When HgSe₂Zn in Pna2₁ is calculated with PBEsol+D3(BJ) (remark: doubtful: the result may owe much to the strain of another method's geometry), the calculated band gap is 0.00 eV.
When the (11-20) surface of AsB₄PSb₂ in R3m (7.0-Å-thick slab) is calculated with LDA (remark: doubtful: it includes the strain energy of another functional's geometry), the surface energy per unit area is 1.47 J m-2.
We ran MS-PBEl on the (001) surface of AgAl in Fd-3m (8.0-Å-thick slab) and found that its calculated band gap is 0.00 eV.
When MgO₆Si₂Sn in R3 is calculated with SevenNet-l3i5+D3(BJ) (machine-learned potential), the cell volume per atom is 12.5 Å3/atom.
We ran rev-vdW-DF2 on the (11-20) surface of TlCdSbBr6 in P312 (14.3 Å film) (remark: doubtful: it includes the strain energy of another functional's geometry) and found that its surface energy per unit area is 0.22 J m-2.
We ran PET-OMAD-S+D3(BJ) (machine-learned potential) on Se₃TeZr₂ in Pmn2₁ and found that its shear modulus (VRH average) is 24.46 GPa, its VRH Young's modulus is 60.91 GPa, its ω_max(Γ) of the simulation cell is 262.7 cm^-1 and its ν_H is 0.245.
We ran SevenNet-0 (machine-learned potential) on LiLuRhSb in Imm2 and found that its shear modulus (VRH average) is 20.86 GPa, its VRH Young's modulus is 58.98 GPa, its single-crystal elastic constant C11 is 162.8 GPa, its single-crystal elastic constant C12 is 68.68 GPa, its single-crystal elastic constant C13 is 110.4 GPa and its single-crystal elastic constant C33 is 121.1 GPa.
We ran HSE on a neutral Ti vacancy in HfTiMoNi in P4mm (32-atom cell) and found that its density of states within about 0.4 eV of the Fermi energy is 0.605 states/eV per atom.
When Bi₃S₂SbSe₄ in Pm is calculated with HSE06+D3(BJ) (remark: doubtful: it includes the strain energy of another functional's geometry), the mixing energy relative to Sb₂SSe₂ and Bi₂SSe₂ in the R3m structure is 1.857 meV atom⁻¹.
We ran HSE on the (100) surface of MoPd7 in I4/mmm (5.8 Å film) and found that its WF is 4.85 eV.
We ran GGA-PBEsol on the (100) surface of CrP in I41md (6.0 Å film) (remark: doubtful) and found that its ⟨d_NN⟩ is 2.278 Å, its film thickness t from the outermost nuclear positions is 4.793 Å and its shortest nearest-neighbor distance is 2.223 Å.
When the (100) surface of CoNi2Al4 in C2/m (13.1 Å film) is calculated with GGA-PBEsol (remark: doubtful: the k-mesh, or the interpolation on it, may be too coarse), the WF is 4.30 eV.